| Formula | Symmetry | Functional | Remark | Result |
|---|---|---|---|---|
| Sc3Ru2Ir | P-3m1 | PET-OMat-S (machine-learned potential) | - | lowest optical phonon at the zone centre (negative if imaginary) 74.93 cm⁻¹ |
| Co3Pt3Ni | R3m | MACE-MPA-0 (machine-learned potential) | - | lowest optical phonon at the zone centre (negative if imaginary) 39.18 cm⁻¹ |
| Ti2Ni2AlBi | I-42d | DFT (r2SCAN) | - | lowest optical phonon at the zone centre (negative if imaginary) 88.67 cm⁻¹ |
| Mo3S5Te | Cm | MACE-MPA-0+D3(BJ) (machine-learned potential) | - | lowest optical phonon at the zone centre (negative if imaginary) 92.42 cm⁻¹ |
| Ta3Mo2Rh | P4/mmm | MACE-MPA-0 (machine-learned potential) | - | lowest optical phonon at the zone centre (negative if imaginary) 70.93 cm⁻¹ |
| W4Mn | I4/m | DFT (PBEsol) | - | lowest optical phonon at the zone centre (negative if imaginary) 140.1 cm⁻¹ |
| SrCa2Ga2 | I4/mmm | DFT (PBEsol) | - | lowest optical phonon at the zone centre (negative if imaginary) 72.53 cm⁻¹ |
| Mo3Zn2N | P4132 | SevenNet-0+D3(BJ) (machine-learned potential) | - | lowest optical phonon at the zone centre (negative if imaginary) 90.72 cm⁻¹ |
| Nb2CrFe3 | P6_3/mmc | DFT (r2SCAN) | doubtful | lowest optical phonon at the zone centre (negative if imaginary) 113.3 cm⁻¹ |
| Ag3Cu | P-6m2 | DFT (PBEsol) | - | lowest optical phonon at the zone centre (negative if imaginary) 53.18 cm⁻¹ |
| Pt2Pd8Bi | C2/m | PET-OMAD-S (machine-learned potential) | - | lowest optical phonon at the zone centre (negative if imaginary) 80.88 cm⁻¹ |
| Mg4Rh2Ag3 | P-3m1 | PET-MAD-S 1.6 (machine-learned potential) | - | lowest optical phonon at the zone centre (negative if imaginary) 75.05 cm⁻¹ |
| YTaO4 | I41md | DFT (PBEsol) | - | lowest optical phonon at the zone centre (negative if imaginary) 70.51 cm⁻¹ |
| K4H3F | I4/mmm | DFT (PBEsol) | - | lowest optical phonon at the zone centre (negative if imaginary) 88.85 cm⁻¹; mean electronic relative permittivity 2.618; long-wavelength refractive index (mean over directions) 1.618; birefringence (extraordinary less ordinary index) -0.003 |
| Co4NiCu | P3m1 | DFT (r2SCAN) | - | lowest optical phonon at the zone centre (negative if imaginary) 64.79 cm⁻¹ |
| TaV2Si6 | C222 | PET-OMAD-S (machine-learned potential) | - | lowest optical phonon at the zone centre (negative if imaginary) 143.0 cm⁻¹ |